Calculated properties

half-Heusler CaAuBi by r2SCAN → shear elastic modulus 28 GPa, elastic modulus 71 GPa
tetragonal LiNi₄O₅(310) (space group I4/m, No. 87) by r2SCAN → γ_surf 1.04 J/m2
Sc3InO2 (space group Pmmn), (011) surface by r2SCAN+rVV10 → γ_surf 1.37 J/m2
tetragonal Cs₂MgF₄ (space group I4/mmm, No. 139) by HSE06 → calculated smallest direct gap 8.60 eV
hexagonal Mo₃₁SiS₆₄ (space group P-6m2, No. 187) by r2SCAN+rVV10 → ΔEf -0.95 eV/atom
hexagonal TaNb₃Te₈ (space group P-6m2, No. 187) by r2SCAN+rVV10 (remark: the magnetic order is undecided) → maximum on-site magnetic moment 0.60 μ_B, magnetization 0.06 T, absolute value of the spin polarization at EF 18 %, FM stabilisation energy against the most favourable competing order 0.0 meV per magnetic atom
Mg2CdSe3 (space group Cc) by HSE06 → calculated Eg 2.84 eV
rhombohedral Sr₃MoO₆ (space group R-3, No. 148) by r2SCAN+U → ΔEf -2.82 eV/atom
tetragonal Nb₄N₅ (space group I4/m, No. 87), S interstitial (Sᵢ) by r2SCAN → interstitial sulfur binding energy -3.99 eV, lattice volume expansion due to a single sulfur interstitial 9.7 Å^3, net cell magnetic moment change ΔM for one added S atom 0.00 μ_B
tetragonal Sc₁₆CrAl₄₇ (space group I4/mmm, No. 139) by r2SCAN (remark: the magnetic order is undecided) → maximum on-site magnetic moment 3.58 μ_B, magnetization 0.04 T, absolute value of the spin polarization at EF 3 %, FM stabilisation energy against the most favourable competing order 1 meV per magnetic atom
YZrRu2 (space group P4/mmm) by PBEsol → shear elastic modulus 69 GPa, elastic modulus 182 GPa
hexagonal WN₂ (space group P6₄22, No. 181) by HSEsol → magnetic moment per atom 0.00 μB per atom
hexagonal Ta₅Si₃N(10-12) (space group P6₃/mcm, No. 193) by PBEsol → γ_surf 2.52 J/m2
monoclinic AgGaSeS(110) (space group Cc, No. 9) by HSE06, as a correction to r2SCAN+rVV10 → E_vac − E_VBM (HSE06) 6.11 eV, electron affinity χ calculated with HSE06 4.25 eV
orthorhombic Hf₂Pd₂Au(010) (space group Cmcm, No. 63) by LDA → γ_surf 1.81 J/m2
D023 MnPd₃ by r2SCAN → ρ_calc 10.46 g/cm3, formation energy with respect to competing phases -4 meV per atom, energy of cohesion 4.25 eV/atom, density of states at the Fermi energy 0.77 per eV per atom
tetragonal BaSrTi₂O₆ (space group I4mm, No. 107) by HSE06 → ΔEf -3.24 eV/atom
monoclinic ScTi₅N₄ (space group C2/m, No. 12), neutral vacant N site (Va_{N}) by r2SCAN → vacancy-induced Δμ_tot 0.00 μ_B
trigonal Fe₇Ni₂ (space group P-3m1, No. 164), He interstitial (Heᵢ) by r2SCAN → interstitial helium binding energy -4.65 eV, lattice volume expansion due to a single helium interstitial 7.8 Å^3, net cell magnetic moment change ΔM for one added He atom -0.21 μ_B
triclinic Ba₃Al₃N₅ (space group P-1, No. 2) by r2SCAN → effective mass of electrons 1.25 mₑ
tetragonal PrHfPd₆(112) (space group P4/mmm, No. 123) by r2SCAN → γ_surf 1.58 J/m2
triclinic SrCu₂₃O₂₄ (space group P-1, No. 2) by r2SCAN+U → maximum on-site magnetic moment 0.64 μ_B, magnetization 0.00 T, FM stabilisation energy against the most favourable competing order -50 meV per magnetic atom
Ni2ZnSb (space group Fm-3m), (210) surface, no spin by r2SCAN → γ_surf 0.88 J/m2
ReP3 (space group Pnma) by HSE06 → calculated smallest direct gap 0.55 eV, calculated Eg^SOC 0.38 eV